Zr2Ir3Cd2 (space group R-3m) (-1.2% uniaxial strain along [1-100]) was studied in r2SCAN+SOC, where its D(E) averaged from about 0.2 eV below to about 0.2 eV above EF equals 0.458 states/eV per atom. Within HSEsol, HfScTi2P2 (space group P4mm) is found to have a D(E) averaged from about 0.4 eV below to about 0.4 eV above EF of 0.397 states/eV per atom and a highest Γ-point phonon frequency of the simulation cell of 416.9 cm^-1. Within PBE0, B3P2Sb (space group P3m1) ((0001) in-plane biaxial strain of +0.5%) is found to have a theoretical direct band gap of 2.981 eV. HfNi5Al4 (space group P4/mmm) was studied in GGA-PBEsol, where its theoretical E_gap equals 0.00 eV. Zr2N (space group Pnnm) was studied in HSE06, where its D(E) averaged from about 0.4 eV below to about 0.4 eV above EF equals 0.354 states/eV per atom. Within PBEsol+DMFT, α-AuTi3 (space group Pm-3m) is found to have a largest local d moment surviving at long times in the paramagnet of 0.337 μ_B, a largest instantaneous d-shell magnetic moment of 1.699 μ_B and a QP mass enhancement of 1.326. Within GGA-PBEsol, HfTiZnCu (space group P4mm) is found to have an electron-phonon resistivity at 300 K of 24.3 uOhm cm. ScAlN2 (space group P3m1) (under an applied pressure of 10 GPa) was studied in PET-OMat-S (machine-learned potential), where its mean atomic volume equals 11.3 Å^3/atom.